DFT results

PBEsol gives GeHfNbTi (#99) (fixed HfTiNbSn cell) a lowest ω_opt(Γ) (< 0 if imaginary) of 109.6 cm⁻¹.

PBEsol+DMFT predicts that Nb5Pt (#65) has a maximum PM-phase persistent d-shell moment of 0.081 μ_B, a maximum equal-time d-shell moment of 1.737 μ_B and a mass enhancement m*/m of 1.096.